Calculated properties

Formula; Symmetry; Functional; Formation energy per atom [eV per atom]
Cs2NpBr2Cl4; #139; r2SCAN+rVV10; -2.24
Tl3Er3PaS8; #166; r2SCAN+rVV10; -1.75
EuAg4Sb2; R-3m; r2SCAN; -0.37
SrCa5S6; #12; r2SCAN; -2.45